First-principles data

Fe4MnCdO8 (F-43m, No. 216), temperature: 300, grain: 50 by Boltzmann equation in r2SCAN+U (remark: without scattering by spins) → directionally averaged κL at 300 K (BTE, r2SCAN+U) 10.20 W/(m K), minimum over directions of the lattice thermal conductivity κl at 300 K from Boltzmann transport using r2SCAN with a Hubbard U correction 10.20 W/(m K), ratio of maximum to minimum directional lattice thermal conductivity at 300 K from the Boltzmann transport equation with r2SCAN+U 1.00, κl,avg at T = 300 K and grain size d = 50 nm from r²SCAN+U 4.1 W/(m K)
Ag2BiNi2As3O12 (I41/acd, No. 142), temperature: 300 by Boltzmann equation in r2SCAN+U (remark: without scattering by spins) → directionally averaged κL at 300 K (BTE, r2SCAN+U) 1.66 W/(m K), minimum over directions of the lattice thermal conductivity κl at 300 K from Boltzmann transport using r2SCAN with a Hubbard U correction 1.54 W/(m K), ratio of maximum to minimum directional lattice thermal conductivity at 300 K from the Boltzmann transport equation with r2SCAN+U 1.12
Pb3Zn3W2O12 (Ia-3d), temperature: 300 by Boltzmann equation in r2SCAN+U → directionally averaged κL at 300 K (BTE, r2SCAN+U) 1.09 W/(m K), minimum over directions of the lattice thermal conductivity κl at 300 K from Boltzmann transport using r2SCAN with a Hubbard U correction 1.09 W/(m K), ratio of maximum to minimum directional lattice thermal conductivity at 300 K from the Boltzmann transport equation with r2SCAN+U 1.00, average frequency-normalised phonon broadening at 300 K at the r2SCAN+U level 7.9 %, relative coherence contribution to the lattice thermal conductivity at 300 K (r2SCAN+U) 72 %
CuAuO2 (P21/c), temperature: 300 by Boltzmann equation in r2SCAN+U → directionally averaged κL at 300 K (BTE, r2SCAN+U) 11.59 W/(m K), minimum over directions of the lattice thermal conductivity κl at 300 K from Boltzmann transport using r2SCAN with a Hubbard U correction 9.38 W/(m K), ratio of maximum to minimum directional lattice thermal conductivity at 300 K from the Boltzmann transport equation with r2SCAN+U 1.61, mean phonon Γ/ω at 300 K (r2SCAN+U BTE) 0.97 %, coherence fraction κC/κL at 300 K (r2SCAN+U, BTE) 1.32 %
CrAlO3 (R3c, No. 161), temperature: 300 by Boltzmann equation in r2SCAN+U (remark: without scattering by spins) → directionally averaged κL at 300 K (BTE, r2SCAN+U) 33.10 W/(m K), lowest directional κL at 300 K (r²SCAN+U) 31.9 W/(m K), ratio of maximum to minimum directional lattice thermal conductivity at 300 K from the Boltzmann transport equation with r2SCAN+U 1.12
Co2CaO4 (Pmmn, No. 59), temperature: 300 by Boltzmann equation in r2SCAN+U → directionally averaged κL at 300 K (BTE, r2SCAN+U) 29.90 W/(m K), lowest directional κL at 300 K (r²SCAN+U) 13.47 W/(m K), lattice thermal conductivity anisotropy κ_max/κ_min at 300 K (r2SCAN+U) 2.9, average frequency-normalised phonon broadening at 300 K at the r2SCAN+U level 0.5 %, coherence fraction κC/κL at 300 K (r2SCAN+U, BTE) 1.41 %
BaCo2Mn2O8 (C2/m), temperature: 300 by Boltzmann equation in r2SCAN+U (remark: without scattering by spins) → directionally averaged κL at 300 K (BTE, r2SCAN+U) 28.19 W/(m K), lowest directional κL at 300 K (r²SCAN+U) 4.09 W/(m K), lattice thermal conductivity anisotropy κ_max/κ_min at 300 K (r2SCAN+U) 10.5
Ra2CaWO6 (Fm-3m), temperature: 300 by Boltzmann equation in r2SCAN+U → directionally averaged κL at 300 K (BTE, r2SCAN+U) 3.78 W/(m K), minimum over directions of the lattice thermal conductivity κl at 300 K from Boltzmann transport using r2SCAN with a Hubbard U correction 3.78 W/(m K), ratio of maximum to minimum directional lattice thermal conductivity at 300 K from the Boltzmann transport equation with r2SCAN+U 1.00, mean phonon Γ/ω at 300 K (r2SCAN+U BTE) 2.39 %, coherence fraction κC/κL at 300 K (r2SCAN+U, BTE) 5.71 %
Ag2BiNi2V2O12As (I41/acd, No. 142), temperature: 300 by Boltzmann equation in r2SCAN+U (remark: without scattering by spins) → directionally averaged κL at 300 K (BTE, r2SCAN+U) 1.08 W/(m K), minimum over directions of the lattice thermal conductivity κl at 300 K from Boltzmann transport using r2SCAN with a Hubbard U correction 1.03 W/(m K), ratio of maximum to minimum directional lattice thermal conductivity at 300 K from the Boltzmann transport equation with r2SCAN+U 1.06
MoLiOF4 (P4/n, No. 85), temperature: 300 by Boltzmann equation in r2SCAN+U+rVV10 (remark: without scattering by spins) → directionally averaged κL at 300 K (BTE, r2SCAN+U) 2.56 W/(m K), smallest principal value of the r2SCAN+U+vdW lattice thermal conductivity tensor at 300 K 1.85 W/(m K), ratio of maximum to minimum directional lattice thermal conductivity at 300 K from the Boltzmann transport equation with r2SCAN+U 2.16
AlWB2O6 (R-3, No. 148), temperature: 300, grain: 20 by Boltzmann equation in r2SCAN+U (remark: without scattering by spins) → directionally averaged κL at 300 K (BTE, r2SCAN+U) 29.79 W/(m K), minimum over directions of the lattice thermal conductivity κl at 300 K from Boltzmann transport using r2SCAN with a Hubbard U correction 23.83 W/(m K), ratio of maximum to minimum directional lattice thermal conductivity at 300 K from the Boltzmann transport equation with r2SCAN+U 1.37, κl,avg at T = 300 K and grain size d = 20 nm from r²SCAN+U 7.3 W/(m K)
RbKNi4Co2O12 (C2/m), temperature: 300 by Boltzmann equation in r2SCAN+U → directionally averaged κL at 300 K (BTE, r2SCAN+U) 37.54 W/(m K), lowest directional κL at 300 K (r²SCAN+U) 1.51 W/(m K), lattice thermal conductivity anisotropy κ_max/κ_min at 300 K (r2SCAN+U) 39.4, average frequency-normalised phonon broadening at 300 K at the r2SCAN+U level 0.6 %, coherence fraction κC/κL at 300 K (r2SCAN+U, BTE) 1.57 %